First-principles data

Calculations on TiWSi4 (P4/mmm) with r2SCAN yield a volumetric mass density of 6.97 g/cm^3, a cohesive energy per atom of 5.56 eV per atom and an electronic DOS g(E$_F$) of 0.295 per eV per atom.
With r2SCAN, we obtain for a Pb$_3$ZnO$_4$(110) slab (P2$_1$3, cubic) an ionization energy of 5.7 eV.
Calculations on ErGa$_3$ (Pm$\bar{3}$m, cubic) with PBEsol yield an Allen–Dynes logarithmic average frequency of 12.8 meV, a London penetration depth λ$_L$ in the clean limit of 34 nm, a ξ$_0$ (clean limit) of 433 nm, a superconducting gap variation over the Fermi surface of 26 % and an electron–phonon coupling constant times mean square phonon energy of 126 meV².
With HSE06, we obtain for CaPbSe$_2$ (I4$_1$/amd, tetragonal) a HSE06 hole DOS mass of 1.29 m₀, a HSE06 electron DOS mass of 1.21 m₀, a HSE06 hole complexity factor of 14.1, a minimum effective mass of holes over all directions at the HSE06 level of 0.15 m₀, a maximum effective mass of holes over all directions with the HSE06 hybrid functional of 5.73 m₀ and a minimum vertical separation between the two highest valence bands near the VBM (HSE06) of 0.03 eV.
With r2SCAN, we obtain for CuHgZnInTe4 (I-4) a calculated bandgap of 0.5 eV.
Calculations on a TaSbO$_4$(110) slab (Pna2$_1$, orthorhombic) with r²SCAN+rVV10 yield an E$_{surf}$ of 1.1 J m⁻².
Calculations on ordered Ga$_{0.25}$Al$_{0.75}$N (Pm, monoclinic) with r2SCAN yield a net spin moment of 0.0 μB per atom.
With r2SCAN, we obtain for NbS (P-6m2) a spin polarization of the current (negative for minority spin) of 0.00 %, a smallest principal value of the plasma frequency tensor of 5.50 eV, a largest plasma energy ħω_p along any direction of 7.13 eV, a resistivity × mean free path (ρλ) of 8.2 10⁻¹⁶ Ω m², a ρ × λ (best axis) of 6.3 10⁻¹⁶ Ω m² and a resistivity–mean free path product along the least favorable axis of 9.7 10⁻¹⁶ Ω m².